DFT results

Q: What does RPBE give for H at the Σ19 (116)[1-10] symmetric tilt grain boundary in bcc Mo (1.63 solute atoms per nm²) (remark: the same calculation in r2SCAN missed its lab check)?
A: The segregation energy at the most favorable segregation site, referenced to the lowest-energy bulk Mo site (negative means segregation is favorable) is -0.90 eV.